Relaxed structures from a DFT study of an adatom of Al on the Se face on free-standing monolayer WSSe (Janus 2H)

They can include metastable forms and reference structures, such as a clean host or a free molecule. Learned potentials proposed many of the starting structures, and made any amorphous part.

A slab (AlS36Se36W36, charge +1), relaxed in r2SCAN+rVV10:
109
Lattice="19.4011 0 0 -9.7005 16.8018 0 0 0 19" pbc="T T F"
Al 8.084 13.999 6.893
Se 8.083 10.238 8.84
Se 6.421 13.041 8.831
Se 9.747 13.041 8.83
Se -8.058 15.884 8.839
Se 4.825 15.882 8.844
Se 8.084 15.922 8.831
Se 0.01 1.884 8.86
Se 3.244 1.877 8.866
Se 6.472 1.87 8.874
Se 9.699 1.869 8.876
Se 12.926 1.876 8.87
Se 16.158 1.883 8.862
Se -1.617 4.671 8.875
Se 1.619 4.673 8.874
Se 4.852 4.667 8.874
Se 8.085 4.663 8.875
Se 11.318 4.666 8.876
Se 14.549 4.672 8.875
Se -3.232 7.467 8.878
Se -0.001 7.468 8.878
Se 3.229 7.463 8.874
Se 6.464 7.454 8.867
Se 9.704 7.454 8.867
Se 12.939 7.462 8.873
Se -4.846 10.266 8.872
Se -1.616 10.267 8.878
Se 1.613 10.266 8.874
Se 4.84 10.251 8.861
Se 11.327 10.25 8.858
Se -6.447 13.069 8.857
Se -3.227 13.068 8.871
Se -0.005 13.068 8.874
Se 3.214 13.069 8.861
Se -4.837 15.874 8.865
Se -1.616 15.871 8.874
Se 1.605 15.872 8.869
W 0.02 -0.001 10.544
W 16.148 -0.001 10.546
W 6.477 11.182 10.545
W 9.691 11.183 10.543
W -8.073 14.019 10.542
W 4.84 14.018 10.547
W 8.084 14.001 10.5
W 3.241 0.004 10.557
W 6.47 0.003 10.572
W 9.699 0.003 10.574
W 12.928 0.004 10.562
W 1.622 2.802 10.567
W 4.855 2.802 10.573
W 8.085 2.801 10.576
W 11.315 2.801 10.575
W 14.547 2.802 10.569
W 17.785 2.794 10.563
W -3.234 5.599 10.576
W 0.001 5.599 10.575
W 3.235 5.599 10.575
W 6.469 5.597 10.573
W 9.7 5.597 10.574
W 12.933 5.6 10.576
W -4.852 8.401 10.574
W -1.617 8.401 10.578
W 1.618 8.401 10.575
W 4.851 8.395 10.567
W 8.084 8.393 10.559
W 11.317 8.396 10.566
W -3.234 11.204 10.573
W 0 11.203 10.575
W 3.238 11.204 10.562
W 12.929 11.205 10.559
W -4.846 14.006 10.564
W -1.617 14.004 10.574
W 1.613 14.005 10.568
S 6.481 13.075 12.047
S 9.689 13.076 12.045
S 8.085 15.851 12.048
S 0.004 1.854 12.088
S 3.236 1.864 12.097
S 6.468 1.867 12.105
S 9.701 1.867 12.107
S 12.933 1.864 12.101
S 16.166 1.854 12.09
S -1.616 4.657 12.101
S 1.619 4.664 12.104
S 4.852 4.666 12.105
S 8.084 4.667 12.106
S 11.317 4.667 12.106
S 14.55 4.664 12.105
S -3.236 7.467 12.106
S 0.002 7.466 12.106
S 3.237 7.468 12.104
S 6.47 7.467 12.098
S 9.699 7.468 12.098
S 12.931 7.469 12.104
S -4.859 10.274 12.098
S -1.618 10.271 12.106
S 1.625 10.273 12.1
S 4.862 10.27 12.089
S 8.084 10.267 12.084
S 11.306 10.272 12.086
S -6.475 13.077 12.085
S -3.236 13.072 12.102
S 0.001 13.071 12.104
S 3.242 13.077 12.09
S -8.082 15.868 12.083
S -4.851 15.871 12.096
S -1.617 15.871 12.105
S 1.618 15.871 12.1
S 4.85 15.867 12.087

A slab (AlS36Se36W36, charge +1), relaxed in r2SCAN+rVV10:
109
Lattice="19.4011 0 0 -9.7005 16.8018 0 0 0 19" pbc="T T F"
Al 17.776 0.934 6.822
Se 0.017 1.875 8.928
Se 3.253 1.872 8.936
Se 6.474 1.867 8.945
Se 9.696 1.868 8.945
Se 12.917 1.872 8.935
Se 16.153 1.877 8.928
Se -1.616 4.684 8.927
Se 1.63 4.68 8.936
Se 4.858 4.671 8.943
Se 8.084 4.669 8.946
Se 11.311 4.672 8.943
Se 14.538 4.681 8.936
Se -3.236 7.473 8.944
Se 0.003 7.473 8.944
Se 3.237 7.472 8.945
Se 6.468 7.467 8.946
Se 9.7 7.467 8.946
Se 12.931 7.473 8.945
Se -4.849 10.268 8.949
Se -1.616 10.269 8.95
Se 1.616 10.268 8.949
Se 4.848 10.263 8.945
Se 8.084 10.26 8.944
Se 11.32 10.263 8.945
Se 9.706 13.05 8.936
Se -6.462 13.063 8.944
Se -3.231 13.067 8.95
Se -0.001 13.067 8.95
Se 3.23 13.063 8.944
Se 6.463 13.05 8.936
Se 8.085 15.85 8.928
Se -8.068 15.86 8.928
Se -4.843 15.867 8.945
Se -1.616 15.867 8.949
Se 1.611 15.868 8.944
Se 4.837 15.86 8.927
W 3.234 0.005 10.635
W 6.469 0.002 10.646
W 9.701 0.002 10.645
W 12.936 0.005 10.634
W -1.615 2.809 10.618
W 1.635 2.81 10.633
W 4.857 2.803 10.642
W 8.085 2.803 10.646
W 11.313 2.803 10.641
W 14.534 2.811 10.633
W 0.005 5.598 10.634
W 3.239 5.604 10.641
W 6.47 5.602 10.646
W 9.699 5.602 10.646
W 12.929 5.604 10.641
W 16.164 5.598 10.634
W -1.616 8.399 10.645
W 1.619 8.4 10.645
W 4.852 8.4 10.646
W 8.084 8.399 10.646
W 11.316 8.4 10.646
W 14.549 8.4 10.645
W -3.233 11.201 10.649
W 0.001 11.201 10.649
W 3.235 11.2 10.646
W 6.467 11.195 10.642
W 9.701 11.195 10.642
W 12.933 11.199 10.646
W -4.851 14.002 10.645
W -1.616 14.002 10.649
W 1.619 14.003 10.645
W 4.855 14 10.634
W 8.085 13.981 10.634
W 11.314 13.999 10.635
W -9.692 16.797 10.618
W 6.461 16.797 10.617
S 0.002 1.867 12.144
S 16.168 1.867 12.143
S 8.085 15.868 12.144
S 3.236 1.872 12.169
S 6.468 1.869 12.176
S 9.702 1.869 12.176
S 12.934 1.872 12.169
S -1.616 4.659 12.159
S 1.622 4.666 12.169
S 4.853 4.669 12.174
S 8.084 4.669 12.177
S 11.316 4.669 12.174
S 14.546 4.666 12.169
S -3.234 7.46 12.171
S 0.002 7.461 12.171
S 3.236 7.466 12.176
S 6.468 7.467 12.178
S 9.7 7.467 12.177
S 12.932 7.467 12.176
S -4.852 10.266 12.177
S -1.616 10.265 12.178
S 1.619 10.266 12.177
S 4.852 10.267 12.176
S 8.084 10.265 12.175
S 11.316 10.267 12.176
S -6.472 13.07 12.172
S -3.235 13.069 12.178
S 0.004 13.07 12.178
S 3.241 13.071 12.172
S 6.471 13.065 12.169
S 9.698 13.064 12.169
S -8.089 15.872 12.159
S -4.855 15.873 12.172
S -1.616 15.871 12.178
S 1.623 15.873 12.171
S 4.858 15.873 12.158

A slab (AlS36Se36W36, net moment 1 μB), relaxed in r2SCAN+rVV10:
109
Lattice="19.4011 0 0 -9.7005 16.8018 0 0 0 19" pbc="T T F"
Al 18.884 0.303 6.818
Se -0.001 1.895 8.91
Se 3.244 1.871 8.932
Se 6.472 1.869 8.943
Se 9.701 1.868 8.947
Se 12.93 1.869 8.942
Se 16.16 1.872 8.905
Se -1.624 4.669 8.94
Se 1.627 4.677 8.936
Se 4.855 4.672 8.944
Se 8.086 4.669 8.947
Se 11.316 4.668 8.947
Se 14.547 4.67 8.942
Se -3.234 7.469 8.944
Se 0 7.467 8.946
Se 3.236 7.471 8.945
Se 6.469 7.467 8.947
Se 9.701 7.465 8.947
Se 12.933 7.467 8.947
Se -4.85 10.267 8.944
Se -1.616 10.268 8.945
Se 1.617 10.268 8.945
Se 4.849 10.264 8.945
Se 8.083 10.262 8.944
Se 11.318 10.263 8.943
Se -6.462 13.063 8.934
Se -3.232 13.068 8.942
Se 0 13.068 8.945
Se 3.234 13.069 8.946
Se 6.463 13.055 8.936
Se 9.703 13.058 8.932
Se -8.068 15.859 8.905
Se -4.843 15.868 8.934
Se -1.615 15.869 8.944
Se 1.615 15.869 8.944
Se 4.846 15.874 8.94
Se 8.059 15.855 8.91
W 6.467 0.002 10.64
W 9.701 0.001 10.644
W 12.932 0.002 10.64
W 16.162 0.036 10.632
W 1.633 2.809 10.636
W 4.854 2.801 10.64
W 8.084 2.801 10.645
W 11.317 2.803 10.645
W 14.555 2.798 10.638
W 17.75 2.788 10.632
W -3.236 5.602 10.64
W 0.006 5.593 10.638
W 3.237 5.603 10.642
W 6.469 5.602 10.645
W 9.701 5.601 10.646
W 12.932 5.601 10.645
W -4.85 8.401 10.644
W -1.618 8.401 10.643
W 1.618 8.402 10.643
W 4.852 8.4 10.645
W 8.084 8.399 10.645
W 11.317 8.401 10.645
W -6.468 11.201 10.639
W -3.233 11.203 10.642
W 0.001 11.201 10.643
W 3.234 11.201 10.643
W 6.467 11.198 10.642
W 9.702 11.198 10.64
W -8.084 14.007 10.628
W -4.851 14.003 10.636
W -1.618 14.002 10.642
W 1.616 14.003 10.643
W 4.86 14.001 10.638
W 8.084 13.984 10.635
W -9.687 16.795 10.599
W -6.471 16.8 10.628
S -0.003 1.859 12.136
S 8.09 15.875 12.136
S 3.231 1.862 12.165
S 6.467 1.866 12.172
S 9.701 1.867 12.174
S 12.937 1.868 12.17
S 16.163 1.87 12.182
S -1.619 4.658 12.163
S 1.622 4.664 12.17
S 4.851 4.666 12.173
S 8.085 4.667 12.176
S 11.318 4.667 12.176
S 14.552 4.665 12.17
S -3.233 7.466 12.173
S 0 7.461 12.169
S 3.234 7.468 12.174
S 6.468 7.467 12.177
S 9.702 7.467 12.176
S 12.934 7.468 12.174
S -4.851 10.27 12.171
S -1.617 10.268 12.173
S 1.617 10.268 12.174
S 4.851 10.268 12.174
S 8.085 10.268 12.173
S 11.318 10.269 12.172
S -6.473 13.072 12.164
S -3.237 13.071 12.17
S 0 13.069 12.173
S 3.239 13.072 12.169
S 6.473 13.066 12.17
S 9.704 13.073 12.164
S -8.094 15.874 12.156
S -4.856 15.872 12.164
S -1.619 15.869 12.171
S 1.619 15.869 12.173
S 4.858 15.875 12.163

A slab (AlS36Se36W36, net moment 1 μB), relaxed in r2SCAN+rVV10:
109
Lattice="19.4011 0 0 -9.7005 16.8018 0 0 0 19" pbc="T T F"
Al 8.083 13.418 6.817
Se 0.003 1.879 8.934
Se 3.238 1.875 8.942
Se 6.469 1.873 8.946
Se 9.699 1.873 8.946
Se 12.931 1.875 8.942
Se 16.165 1.879 8.934
Se -1.616 4.674 8.941
Se 1.618 4.674 8.944
Se 4.852 4.672 8.946
Se 8.084 4.671 8.946
Se 11.317 4.672 8.946
Se 14.55 4.674 8.944
Se -3.233 7.473 8.944
Se 0 7.473 8.944
Se 3.233 7.471 8.943
Se 6.467 7.468 8.942
Se 9.701 7.468 8.942
Se 12.935 7.471 8.943
Se -4.851 10.273 8.945
Se -1.616 10.273 8.944
Se 1.618 10.273 8.945
Se 4.853 10.266 8.94
Se 8.084 10.264 8.906
Se 11.315 10.266 8.94
Se -6.453 13.077 8.936
Se -3.229 13.074 8.944
Se -0.003 13.074 8.944
Se 3.221 13.077 8.936
Se 6.444 13.059 8.911
Se 9.724 13.059 8.91
Se -8.075 15.881 8.931
Se -4.844 15.876 8.943
Se -1.616 15.875 8.946
Se 1.611 15.876 8.943
Se 4.843 15.881 8.931
Se 8.084 15.892 8.905
W 3.236 0.008 10.639
W 6.469 0.007 10.644
W 9.699 0.007 10.644
W 12.932 0.008 10.639
W 16.172 0.003 10.628
W 19.397 0.003 10.628
W -1.616 2.804 10.636
W 1.619 2.805 10.639
W 4.851 2.805 10.644
W 8.084 2.806 10.645
W 11.317 2.805 10.644
W 14.55 2.805 10.639
W -3.232 5.605 10.641
W 0 5.605 10.641
W 3.234 5.606 10.643
W 6.469 5.604 10.644
W 9.7 5.604 10.644
W 12.934 5.606 10.643
W -4.851 8.405 10.642
W -1.616 8.407 10.642
W 1.618 8.405 10.642
W 4.851 8.403 10.64
W 8.084 8.411 10.638
W 11.317 8.403 10.64
W -6.47 11.215 10.637
W -3.233 11.207 10.642
W 0 11.207 10.642
W 3.238 11.215 10.637
W 6.495 11.183 10.632
W 9.673 11.183 10.632
W -8.068 14.016 10.635
W -4.847 14.008 10.641
W -1.616 14.008 10.644
W 1.614 14.008 10.641
W 4.835 14.016 10.635
W 8.084 14.023 10.6
S 6.476 13.075 12.136
S 9.693 13.075 12.136
S 0 1.865 12.163
S 3.233 1.872 12.171
S 6.467 1.873 12.175
S 9.701 1.873 12.175
S 12.936 1.872 12.171
S 16.168 1.865 12.163
S -1.616 4.668 12.17
S 1.616 4.67 12.171
S 4.851 4.672 12.174
S 8.084 4.673 12.175
S 11.318 4.673 12.174
S 14.552 4.671 12.171
S -3.233 7.472 12.172
S 0.001 7.472 12.172
S 3.235 7.474 12.172
S 6.469 7.474 12.17
S 9.699 7.474 12.17
S 12.934 7.474 12.172
S -4.855 10.276 12.168
S -1.616 10.273 12.173
S 1.623 10.276 12.168
S 4.859 10.276 12.163
S 8.084 10.267 12.183
S 11.309 10.276 12.163
S -6.467 13.079 12.169
S -3.233 13.074 12.173
S 0.001 13.074 12.173
S 3.235 13.079 12.169
S -8.088 15.874 12.164
S -4.851 15.875 12.172
S -1.616 15.874 12.175
S 1.618 15.875 12.172
S 4.855 15.874 12.164
S 8.084 15.863 12.156

A slab (AlS36Se36W36, charge +1), relaxed in HSE06:
109
Lattice="19.3317 0 0 -9.6658 16.7417 0 0 0 19" pbc="T T F"
Al 8.054 13.951 6.874
Se 0.01 1.877 8.888
Se 3.231 1.869 8.896
Se 6.447 1.862 8.903
Se 9.662 1.862 8.903
Se 12.878 1.869 8.896
Se 16.1 1.877 8.888
Se 4.834 4.649 8.903
Se 8.055 4.646 8.903
Se 11.276 4.649 8.903
Se -1.611 4.655 8.9
Se 1.613 4.656 8.901
Se 14.496 4.656 8.901
Se -3.221 7.441 8.904
Se -0.001 7.441 8.904
Se 3.218 7.435 8.901
Se 6.44 7.427 8.896
Se 9.669 7.427 8.896
Se 12.892 7.435 8.901
Se -4.829 10.228 8.9
Se -1.611 10.229 8.904
Se 1.606 10.228 8.9
Se 4.822 10.213 8.888
Se 8.055 10.201 8.871
Se 11.287 10.213 8.888
Se -6.424 13.021 8.888
Se -3.216 13.02 8.901
Se -0.006 13.02 8.901
Se 3.202 13.021 8.888
Se 6.399 12.995 8.861
Se 9.71 12.995 8.861
Se -8.03 15.826 8.871
Se -4.82 15.815 8.896
Se -1.611 15.812 8.903
Se 1.598 15.815 8.896
Se 4.807 15.826 8.871
Se 8.055 15.863 8.861
W 8.055 13.951 10.526
W 0.018 0 10.568
W 3.228 0.003 10.584
W 6.446 0.002 10.597
W 9.663 0.002 10.597
W 12.881 0.003 10.584
W 16.091 0 10.568
W 1.615 2.792 10.59
W 4.836 2.791 10.597
W 8.055 2.79 10.6
W 11.274 2.791 10.597
W 14.494 2.792 10.59
W 17.721 2.785 10.585
W 0.001 5.579 10.597
W 3.223 5.579 10.598
W 6.444 5.577 10.597
W 9.665 5.577 10.597
W 12.886 5.579 10.598
W 16.109 5.579 10.597
W -4.834 8.37 10.597
W -1.611 8.37 10.599
W 1.612 8.37 10.597
W 4.833 8.366 10.59
W 8.055 8.363 10.584
W 11.276 8.366 10.59
W 6.452 11.144 10.568
W 9.657 11.144 10.568
W -3.223 11.162 10.597
W 0 11.162 10.597
W 3.226 11.163 10.585
W 12.883 11.163 10.584
W -8.045 13.967 10.568
W -4.829 13.954 10.59
W -1.611 13.952 10.598
W 1.607 13.954 10.59
W 4.823 13.967 10.568
S 0.002 1.848 12.108
S 16.107 1.848 12.108
S 3.223 1.857 12.119
S 6.444 1.86 12.126
S 9.665 1.86 12.126
S 12.887 1.857 12.119
S -1.611 4.641 12.118
S 1.611 4.647 12.123
S 4.834 4.649 12.125
S 8.055 4.65 12.126
S 11.276 4.65 12.125
S 14.498 4.647 12.123
S -3.224 7.439 12.124
S 0.001 7.439 12.124
S 3.224 7.441 12.123
S 6.446 7.441 12.119
S 9.663 7.441 12.119
S 12.885 7.441 12.123
S -4.841 10.235 12.118
S -1.611 10.232 12.124
S 1.618 10.235 12.119
S 4.844 10.234 12.108
S 8.055 10.23 12.104
S 11.265 10.234 12.108
S -6.453 13.029 12.108
S -3.224 13.023 12.123
S 0.002 13.023 12.123
S 3.23 13.029 12.108
S 6.457 13.029 12.068
S 9.652 13.029 12.068
S -8.055 15.811 12.104
S -4.835 15.813 12.119
S -1.611 15.812 12.125
S 1.612 15.813 12.119
S 4.833 15.811 12.104
S 8.055 15.795 12.068

A slab (AlS36Se36W36, net moment 1 μB), relaxed in HSE06:
109
Lattice="19.3317 0 0 -9.6658 16.7417 0 0 0 19" pbc="T T F"
Al 18.725 0.348 6.778
Se -0.002 1.878 8.962
Se 3.232 1.862 8.978
Se 6.449 1.861 8.988
Se 9.667 1.861 8.992
Se 12.886 1.862 8.989
Se 16.107 1.862 8.955
Se -1.617 4.649 8.988
Se 1.619 4.659 8.981
Se 4.838 4.653 8.988
Se 8.058 4.651 8.992
Se 11.277 4.65 8.992
Se 14.496 4.652 8.989
Se -3.222 7.441 8.989
Se 0 7.44 8.99
Se 3.225 7.443 8.989
Se 6.446 7.44 8.991
Se 9.667 7.438 8.992
Se 12.888 7.439 8.992
Se -4.832 10.229 8.99
Se -1.61 10.231 8.99
Se 1.611 10.231 8.989
Se 4.832 10.227 8.989
Se 8.055 10.225 8.988
Se 11.279 10.227 8.988
Se -6.44 13.017 8.982
Se -3.22 13.02 8.988
Se 0.001 13.021 8.99
Se 3.223 13.022 8.99
Se 6.441 13.01 8.981
Se 9.669 13.012 8.977
Se -8.042 15.804 8.956
Se -4.827 15.81 8.982
Se -1.609 15.811 8.99
Se 1.611 15.812 8.99
Se 4.831 15.817 8.988
Se 8.038 15.804 8.962
W -9.649 16.732 10.649
W 6.445 0.001 10.681
W 9.667 0 10.685
W 12.887 0.001 10.682
W 16.104 0.034 10.677
W 1.625 2.797 10.673
W 4.836 2.79 10.68
W 8.056 2.79 10.685
W 11.277 2.791 10.686
W 14.504 2.788 10.681
W 17.689 2.778 10.677
W -3.223 5.581 10.682
W 0.006 5.574 10.678
W 3.225 5.582 10.681
W 6.446 5.581 10.685
W 9.667 5.58 10.686
W 12.887 5.58 10.686
W -4.832 8.37 10.685
W -1.611 8.37 10.683
W 1.612 8.37 10.683
W 4.835 8.37 10.684
W 8.056 8.369 10.685
W 11.277 8.37 10.685
W -6.445 11.16 10.681
W -3.221 11.161 10.683
W 0.001 11.16 10.684
W 3.223 11.16 10.683
W 6.444 11.158 10.681
W 9.668 11.159 10.68
W 4.842 13.95 10.678
W 8.056 13.936 10.673
W -8.055 13.956 10.671
W -4.833 13.952 10.679
W -1.611 13.951 10.683
W 1.612 13.952 10.683
W -6.448 16.739 10.671
S -0.001 1.853 12.177
S 3.219 1.857 12.201
S 6.443 1.859 12.209
S 9.666 1.86 12.212
S 12.89 1.86 12.209
S 16.105 1.863 12.222
S -1.611 4.643 12.202
S 1.616 4.646 12.205
S 4.834 4.649 12.208
S 8.056 4.65 12.212
S 14.5 4.649 12.209
S 11.278 4.65 12.213
S -3.22 7.439 12.21
S 0.001 7.435 12.206
S 3.223 7.44 12.209
S 6.445 7.44 12.212
S 9.667 7.441 12.212
S 12.889 7.441 12.212
S -4.833 10.232 12.209
S -1.61 10.23 12.209
S 1.612 10.23 12.21
S 4.834 10.231 12.209
S 8.057 10.231 12.208
S 11.277 10.232 12.209
S -6.449 13.024 12.202
S -3.224 13.023 12.208
S 0.001 13.021 12.21
S 3.228 13.024 12.206
S 6.45 13.02 12.205
S 9.667 13.025 12.201
S -8.06 15.815 12.199
S -4.838 15.814 12.202
S -1.612 15.811 12.209
S 1.613 15.811 12.21
S 4.84 15.816 12.202
S 8.061 15.816 12.177

A slab (AlS36Se36W36, charge -1), relaxed in r2SCAN+rVV10:
109
Lattice="19.4011 0 0 -9.7005 16.8018 0 0 0 19" pbc="T T F"
Al 9.701 16.095 6.81
Se 0.001 1.877 8.847
Se 9.701 13.072 8.814
Se -8.067 15.854 8.839
Se 8.068 15.854 8.839
Se 3.236 1.865 8.886
Se 6.474 1.867 8.897
Se 9.701 1.868 8.899
Se 12.928 1.867 8.897
Se 16.167 1.865 8.886
Se -1.618 4.672 8.884
Se 1.619 4.672 8.885
Se 4.853 4.667 8.898
Se 8.087 4.67 8.9
Se 11.315 4.67 8.9
Se 14.549 4.667 8.897
Se -3.235 7.468 8.9
Se 0.001 7.467 8.894
Se 3.236 7.468 8.9
Se 6.471 7.469 8.904
Se 9.701 7.469 8.902
Se 12.931 7.469 8.904
Se -4.854 10.27 8.901
Se -1.616 10.268 8.899
Se 1.617 10.268 8.899
Se 4.855 10.27 8.901
Se 8.086 10.272 8.899
Se 11.317 10.272 8.899
Se -6.488 13.069 8.909
Se -3.238 13.067 8.902
Se 0 13.067 8.897
Se 3.239 13.067 8.902
Se 6.489 13.069 8.909
Se -4.835 15.872 8.888
Se -1.613 15.869 8.898
Se 1.613 15.869 8.898
Se 4.836 15.872 8.887
W 0.001 0.022 10.547
W 3.256 0.001 10.591
W 6.47 0.001 10.596
W 9.701 0.002 10.598
W 12.932 0.001 10.595
W 16.146 0.001 10.591
W -1.602 2.792 10.58
W 1.603 2.792 10.58
W 4.85 2.8 10.594
W 8.088 2.802 10.599
W 11.314 2.802 10.598
W 14.552 2.8 10.593
W 0.001 5.599 10.588
W 3.235 5.597 10.594
W 6.467 5.598 10.599
W 9.701 5.602 10.6
W 12.935 5.598 10.599
W 16.167 5.597 10.594
W -4.851 8.403 10.6
W -1.612 8.399 10.596
W 1.613 8.399 10.596
W 4.852 8.403 10.6
W 8.089 8.4 10.602
W 11.313 8.4 10.602
W -3.234 11.197 10.599
W 0.001 11.202 10.597
W 3.236 11.197 10.599
W 6.47 11.199 10.6
W 9.701 11.233 10.594
W 12.932 11.199 10.6
W -4.85 14.021 10.596
W -1.615 13.999 10.597
W 1.616 13.999 10.596
W 4.851 14.021 10.596
W 8.168 13.957 10.597
W 11.234 13.957 10.597
S 0 1.85 12.117
S 3.223 1.862 12.116
S 6.467 1.868 12.126
S 9.701 1.867 12.13
S 12.935 1.868 12.126
S 16.179 1.862 12.116
S -1.615 4.657 12.116
S 1.616 4.657 12.116
S 4.848 4.665 12.126
S 8.084 4.668 12.129
S 11.318 4.668 12.129
S 14.554 4.665 12.125
S -3.231 7.464 12.124
S 0.001 7.46 12.125
S 3.232 7.464 12.125
S 6.469 7.467 12.129
S 9.701 7.467 12.132
S 12.934 7.467 12.129
S -4.851 10.271 12.131
S -1.615 10.266 12.127
S 1.616 10.266 12.127
S 4.852 10.271 12.131
S 8.09 10.273 12.125
S 11.312 10.273 12.125
S -6.484 13.078 12.114
S -3.238 13.07 12.124
S 0.001 13.067 12.128
S 3.239 13.07 12.124
S 6.485 13.078 12.114
S -8.095 15.864 12.083
S -4.847 15.878 12.128
S -1.616 15.867 12.127
S 1.617 15.867 12.127
S 4.848 15.878 12.127
S 8.095 15.864 12.083
S 9.701 13.048 12.19

A slab (AlS36Se36W36, charge -1), relaxed in r2SCAN+rVV10:
109
Lattice="19.4011 0 0 -9.7005 16.8018 0 0 0 19" pbc="T T F"
Al 7.477 14.352 6.813
Se 6.445 13.063 8.838
Se 9.709 13.064 8.848
Se 4.855 15.867 8.811
Se 8.079 15.892 8.837
Se 16.157 1.849 8.908
Se 0.01 1.879 8.887
Se 3.236 1.874 8.896
Se 6.47 1.87 8.898
Se 9.701 1.868 8.9
Se 12.936 1.865 8.896
Se -1.621 4.664 8.901
Se 1.618 4.671 8.897
Se 4.85 4.668 8.898
Se 8.084 4.665 8.898
Se 11.316 4.666 8.902
Se 14.55 4.664 8.899
Se -3.234 7.469 8.897
Se -0.002 7.469 8.896
Se 3.231 7.466 8.897
Se 6.463 7.463 8.896
Se 9.698 7.468 8.896
Se 12.933 7.468 8.899
Se -4.851 10.27 8.892
Se -1.618 10.269 8.897
Se 1.618 10.275 8.901
Se 4.846 10.255 8.887
Se 8.081 10.269 8.886
Se 11.319 10.266 8.884
Se -6.463 13.069 8.884
Se -3.234 13.071 8.899
Se 0.003 13.072 8.899
Se 3.244 13.087 8.908
Se -8.085 15.872 8.885
Se -4.851 15.872 8.896
Se -1.615 15.872 8.902
Se 1.62 15.869 8.896
W 8.1 13.993 10.545
W 0.011 0.02 10.591
W 3.232 0.001 10.593
W 6.464 0.003 10.597
W 9.701 0.006 10.599
W -1.6 2.792 10.595
W 1.618 2.804 10.595
W 4.852 2.804 10.597
W 8.084 2.801 10.598
W 11.314 2.798 10.599
W 14.547 2.801 10.598
W -0.002 5.604 10.595
W 3.234 5.601 10.597
W 6.466 5.598 10.597
W 9.698 5.604 10.597
W 12.935 5.6 10.598
W 16.162 5.603 10.597
W -4.851 8.407 10.594
W -1.617 8.402 10.595
W 1.613 8.403 10.595
W 4.849 8.4 10.595
W 8.083 8.403 10.593
W 11.313 8.403 10.592
W -6.47 11.204 10.587
W -3.238 11.201 10.594
W -0.004 11.206 10.597
W 3.25 11.193 10.595
W 6.456 11.183 10.591
W 9.7 11.219 10.58
W -4.854 14.006 10.592
W -1.615 14.003 10.598
W 1.615 14.006 10.598
W 11.302 13.995 10.58
W 4.854 14.098 10.595
W 3.26 16.787 10.591
W 6.386 16.752 10.595
S 16.166 1.848 12.112
S 0.008 1.866 12.127
S 3.234 1.868 12.125
S 6.467 1.868 12.127
S 9.7 1.868 12.13
S 12.935 1.861 12.123
S -1.619 4.663 12.122
S 1.615 4.67 12.126
S 4.849 4.669 12.129
S 8.084 4.668 12.127
S 11.316 4.668 12.127
S 14.552 4.666 12.129
S -3.235 7.471 12.125
S -0.002 7.47 12.127
S 3.231 7.469 12.126
S 6.467 7.469 12.125
S 9.7 7.472 12.124
S 12.931 7.473 12.123
S -4.857 10.273 12.124
S -1.62 10.269 12.125
S 1.62 10.273 12.122
S 4.856 10.262 12.127
S 8.084 10.281 12.115
S 11.309 10.275 12.115
S -6.477 13.073 12.115
S -3.238 13.07 12.123
S 0.003 13.07 12.129
S 3.25 13.081 12.112
S 6.468 13.082 12.083
S 9.684 13.078 12.116
S -8.094 15.864 12.116
S -4.854 15.868 12.124
S -1.617 15.871 12.127
S 1.624 15.872 12.123
S 8.073 15.862 12.082
S 4.832 15.88 12.187

A slab (AlS36Se36W36, charge -1, net moment 2 μB), relaxed in r2SCAN+rVV10:
109
Lattice="19.4011 0 0 -9.7005 16.8018 0 0 0 19" pbc="T T F"
Al 8.081 15.881 6.623
Se 0 1.857 9.121
Se 3.232 1.866 9.135
Se 6.467 1.868 9.134
Se 9.702 1.868 9.134
Se 12.938 1.866 9.135
Se 16.169 1.857 9.121
Se -1.616 4.657 9.136
Se 1.616 4.663 9.133
Se 4.851 4.667 9.134
Se 8.085 4.668 9.134
Se 11.318 4.667 9.134
Se 14.553 4.663 9.133
Se -3.233 7.466 9.129
Se 0.001 7.466 9.129
Se 3.236 7.467 9.133
Se 6.469 7.469 9.134
Se 9.7 7.469 9.134
Se 12.933 7.467 9.133
Se -4.851 10.269 9.129
Se -1.616 10.269 9.129
Se 1.619 10.269 9.129
Se 4.854 10.272 9.133
Se 8.085 10.272 9.135
Se 11.315 10.272 9.133
Se -6.475 13.074 9.136
Se -3.234 13.07 9.129
Se 0.002 13.07 9.129
Se 3.243 13.074 9.136
Se 6.476 13.075 9.122
Se 9.693 13.075 9.122
Se -8.093 15.874 9.122
Se -4.854 15.87 9.133
Se -1.616 15.871 9.133
Se 1.622 15.87 9.133
Se 4.861 15.874 9.122
Se 8.085 15.869 9.115
W 0.032 0.019 10.848
W 6.467 0.002 10.831
W 9.702 0.002 10.831
W 16.137 0.019 10.848
W 1.61 2.799 10.834
W 4.852 2.802 10.833
W 8.085 2.8 10.832
W 11.317 2.802 10.833
W 14.559 2.799 10.834
W 17.785 2.784 10.833
W -3.233 5.602 10.829
W 0.001 5.603 10.829
W 3.235 5.6 10.831
W 6.467 5.602 10.832
W 9.702 5.602 10.832
W 12.935 5.6 10.831
W -4.848 8.403 10.828
W -1.616 8.401 10.827
W 1.616 8.403 10.828
W 4.852 8.402 10.831
W 8.085 8.4 10.833
W 11.317 8.402 10.831
W -6.465 11.201 10.829
W -3.234 11.202 10.827
W 0.002 11.203 10.827
W 3.234 11.201 10.829
W 6.466 11.209 10.834
W 9.703 11.209 10.834
W -4.848 14.002 10.829
W -1.616 14 10.828
W 1.616 14.002 10.829
W 4.866 14.011 10.833
W 8.085 13.966 10.848
W 11.303 14.011 10.833
W -6.472 16.797 10.834
W 3.24 16.797 10.834
S 8.085 15.869 12.345
S 0.002 1.876 12.377
S 3.232 1.866 12.36
S 6.468 1.867 12.362
S 9.701 1.867 12.362
S 12.937 1.866 12.36
S 16.167 1.876 12.376
S -1.616 4.664 12.355
S 1.616 4.669 12.36
S 4.85 4.669 12.362
S 8.085 4.668 12.361
S 11.319 4.669 12.362
S 14.553 4.669 12.36
S -3.231 7.469 12.358
S 0 7.469 12.358
S 3.233 7.469 12.358
S 6.467 7.469 12.362
S 9.702 7.469 12.362
S 12.936 7.469 12.358
S -4.848 10.269 12.358
S -1.616 10.269 12.355
S 1.616 10.269 12.358
S 4.85 10.269 12.36
S 8.085 10.271 12.36
S 11.32 10.269 12.36
S -6.47 13.071 12.356
S -3.233 13.067 12.358
S 0.001 13.067 12.358
S 3.238 13.071 12.355
S 6.461 13.064 12.376
S 9.708 13.064 12.376
S -8.076 15.866 12.376
S -4.849 15.867 12.36
S -1.616 15.867 12.358
S 1.617 15.867 12.36
S 4.844 15.866 12.376
